Calculated properties

- In (space group Im-3m), (001) surface, 17.2 Å film: SevenNet-0 (machine-learned potential) surface energy 0.29 J/m2 [lab value: In (phase not stated): mean surface energy = 0.674 J/m² (high temperature, printed temperature unit doubtful)]
- Heusler MnCo2Si (space group Fm-3m), Al substituting for Si, 1 in 8: PBEsol lattice constant a 5.567 Å, mean distance from the doped site to its 8 nearest neighbours 2.451 Å, change in volume per atom 0.413 %
- CdPbSeTe (space group R3m), V_Pb⁰ defect, 28-atom supercell, referenced to the pure elements: PBEsol formation energy 1.55 eV
- AlB2-type VB2 (space group P6/mmm): AM05 density of states within about 0.4 eV of the Fermi level 0.388 states/eV per atom
- GaSb (space group I4̄m2), (100)-oriented surface, thickness t = 13.6 Å: r2SCAN density of states within about 0.2 eV of the Fermi level 0.396 states/eV per atom
- 6R-PbI2 (space group R-3m), sheet, 3 layers: PBE+D3(BJ) electron affinity 3.81 eV
- Ga₇As₄Sb₃ (space group R3): r2SCAN+SOC shear modulus (Hill average) 41.17 GPa, Young's modulus (Hill average) 101.5 GPa, elastic constant C11 124.4 GPa, elastic constant C12 36.19 GPa, elastic constant C13 28.64 GPa, elastic constant C33 132.6 GPa
- ordered Ta₀.₅Nb₀.₅P (space group Imm2), (010)-oriented surface, thickness t = 6.7 Å: r2SCAN surface energy 2.77 J/m2
- WSi₂, (001)-oriented slab, thickness of about 12 Å, with substitution of the outermost Si by Ge: RPBE work function 4.23 eV
- Fe (space group Fm3̄m), (110)-oriented surface, thickness t = 4.8 Å: WC (remark: doubtful) density of states within about 0.2 eV of the Fermi level 1.923 states/eV per atom
- tetragonal scheelite VBiO₄ (space group I4₁/a), (001)-oriented surface, thickness t = 5.8 Å: r2SCAN mean distance to the nearest neighbour 1.816 Å, distance between the film's outermost nuclei 4.566 Å
- ordered NiGe₀.₅Si₀.₅ (space group Pmn2₁), (100)-oriented surface, thickness t = 8.5 Å: PBE density of states within about 0.2 eV of the Fermi level 0.485 states/eV per atom
- PbBe₂LiGe (space group P4/nmm), (100)-oriented surface, thickness t = 7.9 Å: PBE surface energy 0.38 J/m2
- InBiSc2Te6 (space group Pm): PET-MAD-S 1.6+D3(BJ) (machine-learned potential) formation energy -0.87 eV/atom
- ScAlN2 (space group I41/amd), (001) surface, 6.3 Å film: PBE ionization potential 3.67 eV
- Pd₃Ir (space group P3̄m1): PET-OMat-S (machine-learned potential) bulk modulus 195 GPa